Simulation summary

bare C54-TiSi2(001), surface Ti atom (bonded to 8 Si, and to Cl and Mo of the adsorbate; level with the adsorbate-free surface's top heavy atom; one of 2 alike) beside intact adsorbed MoCl5, coverage 0.64 per nm² | r²SCAN on r²SCAN+rVV10 geometries (remark: the thin slab distorts; the surface is metastable, as it has a lower form; at best metastable, as a reacted form is lower) | Bader charge of Ti (ground state) 1.36 e | Bader charge of Ti (with the core hole, counting its charge) 0.95 e